InGaZnO4 with an amorphous structure, Ga atom (bonded to 4 O; 3.93 Å from the defect) at an O vacancy holding one H (charge +1; as H on metal; the missing O was bonded to 1 In, 1 Ga and 2 Zn; nearest metals Ga at 1.9 Å, In at 2.3 Å, Zn at 2.6 Å, Zn at 3.1 Å and In at 3.6 Å) / HSE06 on r2SCAN geometries (remark: such values missed their lab check; a learned potential made the glass; includes a lasting rearrangement of the glass) / gallium-71 quadrupolar coupling C_Q 14.9 MHz